DFT (r2SCAN) run on SrHfO3 [Imma] finished: energy separation between the two highest valence bands = 0.00 eV
DFT (r2SCAN) run on Sr2Zn4In3Sn [P-4m2, tetragonal] finished: L* = 80, redness (a*) = 2, b* = 0.00, C* (CIELAB color) = 2
DFT (r2SCAN) run on AgBiS2 (silver bismuth sulphide) [C2/c, monoclinic] finished: Ag–S nearest-neighbor distance = 2.45 Å, Bi–S nearest-neighbor distance = 2.63 Å
DFT (r2SCAN) run on NdPtSi [I41md] finished: mean atomic volume = 21.3 Å^3/atom